{"formula": "CoNi (10-10)", "sg": "No. 166", "case": "4.9 Å film", "xc": "AM05", "magnetization M [μ_B/atom]": 1.22}
{"formula": "RhCo2 (010)", "sg": "No. 71", "case": "3.6 Å film", "xc": "PBEsol", "magnetization M [μ_B/atom]": 1.65}
{"formula": "CoCrFeO4", "sg": "No. 74", "xc": "PBE", "remark": "not the ground state", "magnetization M [μ_B/atom]": 1.00, "measured": "CoCrFeO4 (spinel, Fd-3m): saturation moment per atom = 0.143 μB"}
{"formula": "Al2MnCu (110)", "sg": "No. 123", "case": "4.0 Å film", "xc": "PBE", "magnetization M [μ_B/atom]": 0.84}
{"formula": "MnNiAgGa (110)", "sg": "No. 99", "case": "8.1 Å film", "xc": "PBE", "magnetization M [μ_B/atom]": 0.93}
{"formula": "Mo2WFe3Ge2", "sg": "Pmm2", "xc": "PBE", "magnetization M [μ_B/atom]": 0.76}
{"formula": "Cr2O2BrCl", "case": "freestanding sheet", "xc": "PBEsol", "magnetization M [μ_B/atom]": 1.00}
{"formula": "TiAu2 (110)", "sg": "No. 139", "case": "7.2 Å film", "xc": "PBEsol", "magnetization M [μ_B/atom]": 0.00}
{"formula": "BeFeNi2 (110)", "sg": "No. 123", "case": "5.4 Å film", "xc": "PBE", "magnetization M [μ_B/atom]": 0.90}
{"formula": "VMoCo3Ni", "sg": "No. 5", "xc": "revPBE", "magnetization M [μ_B/atom]": 0.38}
{"formula": "copper aluminate", "sg": "No. 227", "xc": "PBE", "magnetization M [μ_B/atom]": 0.14}
{"formula": "CeRuPO (100)", "sg": "No. 129", "case": "6.0 Å film", "xc": "PBEsol", "magnetization M [μ_B/atom]": 0.11}
{"formula": "V4GaS8 (001)", "sg": "No. 216", "case": "4.8 Å film", "xc": "r2SCAN", "magnetization M [μ_B/atom]": 0.38}
{"formula": "Ba3SrMn4O12", "sg": "No. 164", "xc": "PBE", "remark": "not the ground state", "magnetization M [μ_B/atom]": 0.60}
{"formula": "Ba2TiMnSb4", "sg": "No. 119", "xc": "r2SCAN", "remark": "doubtful", "magnetization M [μ_B/atom]": 0.38}
{"formula": "FePbGeTaO6", "sg": "No. 216", "xc": "RPBE", "magnetization M [μ_B/atom]": 0.49}
{"formula": "hcp Ni", "sg": "P63/mmc", "xc": "PBE", "magnetization M [μ_B/atom]": 0.66, "measured": "Ni (Fm-3m): saturation moment per atom = 0.6 μB (bulk)"}
{"formula": "Fe2CoNi (110)", "sg": "No. 47", "case": "8.2 Å film", "xc": "PBEsol", "magnetization M [μ_B/atom]": 1.95}
{"formula": "Fe2SeTe", "sg": "No. 99", "xc": "LDA", "magnetization M [μ_B/atom]": 0.87}
{"formula": "TiAl3-type VPd3 (100)", "case": "3.8 Å film", "xc": "PBEsol", "magnetization M [μ_B/atom]": 0.39}
{"formula": "Zr6MnTe2", "sg": "No. 189", "xc": "HSE06", "magnetization M [μ_B/atom]": 0.21}
{"formula": "Mo8MnCoPt2Ni4", "sg": "No. 139", "xc": "PBE+rVV10L", "magnetization M [μ_B/atom]": 0.09}
{"formula": "MnMoN2", "sg": "No. 194", "xc": "HSE06", "magnetization M [μ_B/atom]": 0.77}
{"formula": "Ni2MnIn (110)", "sg": "No. 225", "case": "8.4 Å film", "xc": "RPBE", "magnetization M [μ_B/atom]": 1.11}